Calculated properties

NiCuAl [P3m1]; DFT-PBEsol; volumetric mass density: 6.904 g cm⁻³; mean NN distance: 2.459 Å; a: 2.663 Å; c lattice constant: 11.69 Å; mean distance d_avg of the 12 nearest atoms from the Al site: 2.566 Å